First-principles data

ordered Hf0.25Ti0.75Si (110) (Pmc2_1), 8.3 Å thick layer by DFT-PBEsol -> surface energy 2.5 J/m2
Cd3MgTe5Zn (11-20) (R3m), 9.0 Å thick layer by DFT-r2SCAN -> surface energy 0.3 J/m2
BaCa4Zn (110) (P4/mmm), 8.1 Å thick layer by DFT-r2SCAN -> surface energy 0.4 J/m2
AsS2Y3 (10-10) (P-3m1), 13.6 Å thick layer by SOGGA (remark: doubtful: it includes the strain energy of another functional's geometry) -> surface energy 1.4 J/m2